Calculated properties

Formula; Case; Method; Remark; net charge on In from ground-state IAO population analysis [e]
a-SiO2 on a-InGaZnO4; "In atom (bonded to 5 O at 2.02 to 2.26 Å; 0.7 Å into the amorphous SiO2 from the interface) in a stack"; HSE; one small model of the interface; 1.28
a-HfO2 on a-In3GaZn2O8; "In atom (bonded to 5 O at 2.04 to 2.23 Å; 2.4 Å from the defect's centre; 2.5 Å into the amorphous In3GaZn2O8 from the interface) at an O vacancy (charge +2; 1.6 Å into the amorphous In3GaZn2O8 from the interface) in a stack"; HSE; "one small model of the interface; includes a wider rearrangement of the stack"; 1.14
amorphous Al2O3 on amorphous InGaZnO4; "In atom (bonded to 6 O at 2.10 to 2.37 Å; 2.9 Å from the defect's centre; 0.6 Å into the amorphous Al2O3 from the interface) at an O vacancy with added N (charge +2; spin moment 1 μB; 2.5 Å into the amorphous Al2O3 from the interface) in a stack"; HSE; "one small model of the interface; includes a wider rearrangement of the stack; atoms move off their sites"; 1.33
a-Al2O3 on a-In3GaZn2O8; "In atom (bonded to 4 O at 2.03 to 2.12 Å; 3.5 Å from the defect's centre; 4.9 Å into the amorphous In3GaZn2O8 from the interface) at an O vacancy with added 2 H (charge +2; 2.0 Å into the amorphous In3GaZn2O8 from the interface) in a stack"; HSE; "one small model of the interface; includes a wider rearrangement of the stack; the passivant doesn't stay bonded at the defect"; 1.08
Al2O3-covered, cation-terminated In0.5Ga0.5As(001); "In atom (bonded to 3 As at 2.57 to 2.58 Å; 3.1 Å from the defect's centre; 3.7 Å into the In0.5Ga0.5As from the interface) at an As vacancy (charge +1; 1.9 Å into the In0.5Ga0.5As from the interface) in a stack"; HSE; "one small model of the interface; the alloy is an ordered stand-in"; 0.37
amorphous HfO2 on amorphous InGaZnO4; "In atom (bonded to 5 O at 2.07 to 2.21 Å; 2.6 Å from the defect's centre; 4.5 Å into the amorphous InGaZnO4 from the interface) at an O vacancy (charge +2; 5.2 Å into the amorphous InGaZnO4 from the interface) in a stack"; HSE; "one small model of the interface; includes a wider rearrangement of the stack; atoms move off their sites"; 1.19
amorphous HfO2 on amorphous In2O3; "In atom (bonded to 6 O at 2.09 to 2.38 Å; 5.1 Å into the amorphous In2O3 from the interface) in a stack"; HSE; one small model of the interface; 1.22
fully strained In0.5Ga0.5As epilayer on InP(001); "In atom (bonded to 4 P at 2.55 to 2.56 Å; 6.7 Å into the InP from the interface) in a stack"; HSE; "one small model of the interface; the alloy is an ordered stand-in"; 0.32